Simulation summary

| formula | system | functional | remark | E_ads − E_ads(clean surface), positive if weaker [eV] |
|---|---|---|---|---|
| HCO adsorbed on Rh(111) with a precoverage of 6.0 CO nm⁻² | 1.01 nm² surface supercell | optB88-vdW//rev-vdW-DF2 | the same calculation in rev-vdW-DF2 missed its lab check on clean surfaces; an adsorbed state may be short-lived | -0.03 |